With RPBE+D3, we obtain for ε-InSe in P6̄m2 (biaxially strained by -2.4% in the (0001) plane) an E_strain of 8.388 meV atom⁻¹ and a ⟨σ∥⟩ (tension positive) of -1.881 GPa.

Calculations on trigonal Zn₂SSe in P3m1 (under biaxial strain of +3% in the (112̄0) plane, other dimensions fixed) with PET-OMat-S (machine-learned potential) yield an E_strain of 16.71 meV atom⁻¹ and a ⟨σ∥⟩ (tension positive) of 3.831 GPa.

With SevenNet-0 (machine-learned potential), we obtain for MnCoNi2 in Pmmm (-1.6% biaxial strain in the (001) plane) (remark: not the ground state) an E_strain of 4.271 meV atom⁻¹ and a ⟨σ∥⟩ (tension positive) of -3.904 GPa.

Calculations on Cu15Al4 in P4/mmm (+3% biaxial strain in the (001) plane) with DFT-LDA (remark: doubtful) yield an E_strain of 8.758 meV atom⁻¹.